{"formula": "gas-phase oxidative addition of HI to IrH(CO)3 to form IrH2I(CO)3", "xc": "r²SCAN-D4//ωB97X-D3(BJ)", "remark": "the same calculation in ωB97M-V missed its lab check on transition metals' reaction enthalpies; the path may end in a higher isomer of the product", "reaction enthalpy at 298 K [kJ/mol]": -130.1}
{"formula": "alpha-cristobalite SiO2 (101) surface carrying 4.9 × 10¹⁴ single silanols/cm²", "case": "band of the torsion of SeH bonded to Hf (one mode per cell) at the reacting site after the step O-HfCl3* + H2Se → O-HfCl2(SeH)* + HCl (earlier: HfCl4 binds at O-H and loses Cl as HCl), 1.6 nm² surface cell", "xc": "rev-vdW-DF2", "remark": "not checked against measurements; the product may have lower forms; less sure, as it couples to atoms that were held", "infrared intensity (per cell, field normal to the surface) [km/mol]": 0.2}
{"formula": "Sc-doped monoclinic ZrO2 (P21/c) with Sc on 12.5% of cation sites and charge-compensating vacancies on 3.12% of O sites", "case": "epitaxially strained to the (001) plane of the polar phase at 0% biaxial strain, in its own lowest-energy orientation, single Zr28Sc4O62 SQS", "xc": "PBEsol", "remark": "not checked against measurements", "mean static permittivity (at fixed strain)": 19.7, "static permittivity normal to the film (at fixed strain, with its long axis along the film's normal and its twofold axis in the film's plane)": 17.2, "mean optical permittivity": 5.19, "lowest principal static permittivity (at fixed strain)": 16.8, "middle principal static permittivity (at fixed strain)": 21.0, "highest principal static permittivity (at fixed strain)": 21.3}
{"formula": "a free-standing (101) film of 6 cation layers cut from rutile (P42/mnm) TiO2", "case": "2×1 cell, with 1 × (O replaced by 2 Cl) on each face per 50 Å² cell", "xc": "one-shot HSE06 on r²SCAN+rVV10 orbitals and geometries", "remark": "not checked against measurements; one-shot gaps come out too wide in this compound; the k-mesh can miss a band edge", "electron affinity (from the bulk band edge, mean of both faces) [eV]": 4.98}
{"formula": "ordered Hf0.5Zr0.5O2", "sg": "Pc", "case": "F_{O}-Y_{Zr} pair, polar orthorhombic phase, Hf and Zr in alternate (001) planes, charge 0, on the O site with 2 Zr at 2.04 to 2.16 Å and 1 Hf at 2.13 Å, atom: Hf with 6 O at 2.03 to 2.25 Å and 1 F at 2.17 Å, 2.2 Å from the defect", "xc": "HSE06 ΔSCF on r²SCAN geometries", "remark": "such values missed their lab check, which had only other elements; the frozen core may make Hf's shifts 10 to 20% too large", "core-level Hf 4f binding-energy shift (relative to the perfect crystal) [eV]": 0.20}
{"formula": "wurtzite GaN", "case": "Al_{Ga}-Mn_{Ga} pair, charge -1, spin 5/2, about C1 symmetry, nucleus: Ga with 4 N at 1.90 to 1.96 Å, 3.2 Å from the atom with the most spin, mean of 2 alike", "xc": "HSE06", "remark": "the isotropic part lacks core polarization", "principal ⁶⁹Ga hyperfine value (smallest in size) [MHz]": 7.59, "principal ⁶⁹Ga hyperfine value (middle in size) [MHz]": 8.41, "principal ⁶⁹Ga hyperfine value (largest in size) [MHz]": 9.68}
{"formula": "RhF(ads) → Rh(ads) + F(ads) on Zn-covered Rh(111) (11.9 Zn atoms/nm²)", "case": "supercell area of 1.01 nm²", "xc": "harmonic transition-state theory on rev-vdW-DF2", "remark": "this method missed its lab check on clean surfaces' barriers", "log10 of the forward rate constant in s⁻¹ (200 °C)": 10.8, "log10 of the forward rate constant in s⁻¹ (300 °C)": 11.1, "log10 of the forward rate constant in s⁻¹ (400 °C)": 11.3}
{"formula": "c-In2O3", "case": "La_{In}, C2 site of the In sublattice, net charge +2, ignoring scattering by free electrons and holes", "xc": "r²SCAN + T-matrix and Boltzmann transport", "remark": "this method missed its lab check on dopants that give free carriers; the defect's scattering is probably a little low; rough, as an atom is too loosely held to be harmonic", "lattice thermal conductivity at 300 K (1e17 defects/cm³) [W/(m K)]": 13.4, "lattice thermal conductivity at 300 K (1e18 defects/cm³) [W/(m K)]": 13.2, "lattice thermal conductivity at 300 K (1e19 defects/cm³) [W/(m K)]": 11.6, "lattice thermal conductivity at 300 K (1e20 defects/cm³) [W/(m K)]": 7.29}
{"formula": "initially bare Al(111), then modified (added F: 10.9 per nm²)", "case": "recoil ejection of AlF from the surface, kick along the outward normal to the group AlF as a whole with ligands that it shared with its neighbours, which has 6 Al-Al and 1 F-Al bonds to the surface and whose Al lies 4.28 Å below the highest atom, 0.83 nm² cell at 0 K", "xc": "r2SCAN", "mean length of its Al-Al bonds to the surface (before the kick) [Å]": 2.87, "length of its F-Al bond to the surface (before the kick) [Å]": 1.80, "Al-F bond length within the group (before the kick) [Å]": 1.91, "total Bader charge of the group (before the kick) [e]": -0.44, "Bader charge of the kicked Al (before the kick) [e]": 0.49, "mean Bader charge of the Al bonded to it (before the kick) [e]": 0.43}
{"formula": "AlCl3* dissociation into AlCl2* and Cl* on Al-terminated Al3Ta(110) with 7.2 preadsorbed Br atoms per nm²", "case": "supercell area of 1.4 nm²", "xc": "harmonic transition-state theory on optB88-vdW//rev-vdW-DF2", "remark": "the same calculation in rev-vdW-DF2 missed its lab check on clean surfaces' barriers; the surface itself rearranges; the layer has a lower arrangement that the search missed; may include a further rebuilding of the surface; may be too fast, as any rise to the separated fragments isn't counted", "log10 of the forward rate constant in s⁻¹ (200 °C)": 3.1, "log10 of the forward rate constant in s⁻¹ (300 °C)": 4.6, "log10 of the forward rate constant in s⁻¹ (400 °C)": 5.7}
{"formula": "amorphous In-Ga mixed oxide with a molar In-to-Ga ratio of 3:1", "case": "O atom (bonded to 3 In; 3.45 Å from the defect) at an O vacancy holding one H (charge -1; as H on metal; the missing O was bonded to 3 In and 1 Ga; nearest metals In at 1.9 Å, In at 2.0 Å, Ga at 2.1 Å, In at 2.7 Å and Ga at 3.7 Å)", "xc": "LAK on r²SCAN geometries", "remark": "such values missed their lab check; a learned potential made the glass; it may ionize in a larger cell; metals trap two of the electrons, and in HSE06 such forms are almost never as stable as charge +1; the sign means little, as η is near 1", "quadrupole coupling C_Q of ¹⁷O [MHz]": -2.49}
{"formula": "the aqueous equilibrium [Mn(C2HO4)(H2O)4]⁺ ⇌ [Mn(C2O4)(H2O)4] + H⁺", "case": "ligand, in any protonation state: oxalate", "xc": "PBE0-D3(BJ)/SMD//B3LYP-D4 with 12 explicit outer waters", "remark": "the same calculation in ωB97M-V/SMD missed its lab check; the method's mean absolute error on like measurements is 2.2 log units", "pKa at 25 °C": -1.8}